{"compound": "2×1-reconstructed (100) face of silicon with one hydrogen atom chemisorbed on every dimer atom", "system": "band of the skeletal bend at CH bonded to two C and Hf (mixed with the skeletal bend at Hf bonded to five C, two N and Si; bend of CH bonded to two C and Hf; 2 modes per cell) at the reacting site after the step Si-H* + HfCp(NMe2)3 → Si-Hf(C5H5)(NMe2)2* + HNMe2, in-plane cell area of 1.2 nm²", "method": "rev-vdW-DF2", "remark": "not checked against measurements; the product may have lower forms", "infrared band strength per cell for out-of-plane polarisation [km/mol]": 0.0}
{"compound": "amorphous SiO2 with 4.1 OH/nm²", "system": "band of the antisymmetric C-H stretch of CH3 bonded to Si (4 modes per cell) at the reacting site before the step O-H* + O-SiMe2(NMe2)* → (O)2SiMe2* + HNMe2 (earlier: SiMe2(NMe2)2 binds at O-H and loses NMe2 as HNMe2), in-plane cell area of 1.5 nm²", "method": "r2SCAN+rVV10", "remark": "not checked against measurements; one small patch, and a learned potential made the glass", "infrared band strength per cell for out-of-plane polarisation [km/mol]": 12}